First-principles data

crystal  space group  system  method  remark  result
ordered In₀.₂₅Al₀.₇₅P  P4̄3m, No. 215  point defect Be_{Al}, alloy with ordered site occupancies  r²SCAN with HSE06 band edges  may be too deep; the host's gap may be too narrow; only probably shallow; this method missed its lab check  acceptor ionization energy (0/−1) 0.17 eV; (0/−1) thermodynamic transition level below the conduction band edge 2.23 eV
bare wz-ZnO(101̄0)  -  band of the antisymmetric Zn-O stretch of O bonded to Mo and three Zn (mixed with the antisymmetric Mo-O stretch of O bonded to Mo and three Zn; the higher in wavenumber of 2 such; one mode per cell) at the reacting site after the step MoO2Cl2 → MoO2Cl* + Cl*, cell covering 1.3 square nanometres  rev-vdW-DF2  the product may have lower forms  mean internuclear distance r of the bonds taking part in the stretch 2.048 Å
Ag  Fm3̄m, No. 225  C–vacancy complex, C adjacent to 6 Ag, including the cost of creating the vacancy, diamond as the carbon source  r²SCAN+rVV10 on rescaled r²SCAN geometries  not checked against measurements; a site further from the vacancy may bind it more  dissolution energy neglecting zero-point vibrations 4.99 eV
CO adsorbate on Mo(110) precovered with acetylacetonate (acac) at an areal density of 2.3 nm⁻²  -  1.75 nm² cell, acac: acetylacetonate  optB88-vdW//rev-vdW-DF2  the same calculation in rev-vdW-DF2 missed its lab check on clean surfaces; the layer has a lower arrangement that the search missed; the clean surface's cell may differ in width  adsorption energy penalty vs. the clean surface (positive = weaker binding) 0.06 eV
gaseous SiF(NMe2)2  -  name: bis(dimethylamido)fluorosilicon  binary-encounter-Bethe (BEB) theory on Hartree-Fock orbitals with an ωB97M-V threshold  this method missed its lab check  maximum total electron ionization cross section σ_max 18.5 Å²
α-quartz SiO₂  -  C_{Si}–S_{O} center, charge -1, spin 1/2, about C1 symmetry, nucleus: Si with 4 O at 1.60 to 1.62 Å, 2.71 Å from the atom with the most spin  PBEsol on HSE06 geometries  a lower, rearranged state exists  local spin population from Voronoi analysis 0.008 electrons
fluorinated monoclinic HfO2(-111), with 18.3 F per nm²  -  one impact of a neutral 25 eV Cl atom, incident along the normal, aimed at a point 0.1 Å from the highest Hf atom, on a line that passes 0.54 Å from F 1.8 Å above the top and 0.10 Å from Hf at the top, slab at 0 K  r²SCAN molecular dynamics  one trajectory, not a mean  energy of the most energetic F recoil in the target 14.11 eV
AlCl adlayer on the Al-terminated Ni₂Al₃(101̄1) surface  -  1.21 nm² of surface per periodic cell  r²SCAN+rVV10//rev-vdW-DF2  not checked against measurements  average adsorption energy per adsorbate at a coverage of 0.8 nm⁻² (negative if bound) -2.60 eV; average adsorption energy per adsorbate at a coverage of 5.8 nm⁻² (negative if bound) -2.54 eV; average adsorption energy per adsorbate at a coverage of 8.3 nm⁻² (negative if bound) -2.42 eV; average adsorption energy per adsorbate at a coverage of 9.9 nm⁻² (negative if bound) -2.32 eV